Calculated properties

| compound | symmetry | theory | minimum manganese–rhodium bond distance d$_{min}$ [angstrom] | shortest Rh–Rh bond length [angstrom] | shortest Pd–Pd bond length [angstrom] |
|---|---|---|---|---|---|
| tetragonal MnRh$_{5}$Pd$_{2}$ | I4/mmm, no. 139 | r²SCAN | 2.66 | 2.66 | 2.70 |